Compound; Symmetry; System; Theory; Remark; Result
Mg4Ni4RuRh3In4; P-43m, No. 215; (110) surface; r²SCAN; -; "r2SCAN-calculated nitrogen adsorption energy ΔE_N -1.16 eV; r2SCAN-calculated oxygen adsorption energy ΔE_O -0.86 eV; r²SCAN adsorption energy difference ΔE_N* − ΔE_O* -0.30 eV"
LiFeIr2; Fm-3m, No. 225; (110) surface, slab: large; r²SCAN; -; "r2SCAN-calculated nitrogen adsorption energy ΔE_N -1.28 eV; r2SCAN-calculated oxygen adsorption energy ΔE_O -0.37 eV; r²SCAN adsorption energy difference ΔE_N* − ΔE_O* -0.90 eV"
Hf4MoTe4; I4/m; (110) surface, slab: large; r²SCAN; -; r2SCAN-calculated nitrogen adsorption energy ΔE_N -0.55 eV
Ru8B3; P6_3/mmc, No. 194; (0001) surface; r²SCAN; -; "r2SCAN-calculated nitrogen adsorption energy ΔE_N -1.36 eV; r2SCAN-calculated oxygen adsorption energy ΔE_O -0.98 eV; r²SCAN adsorption energy difference ΔE_N* − ΔE_O* -0.38 eV"
CoNi2OsIr2Pt4; P4/mmm, No. 123; (001) surface, slab: large; r²SCAN; -; r2SCAN-calculated nitrogen adsorption energy ΔE_N -0.83 eV
ScNi3Cu2; R3m, No. 160; slab: large; r²SCAN; −0.27 eV on another face; r2SCAN-calculated nitrogen adsorption energy ΔE_N -0.97 eV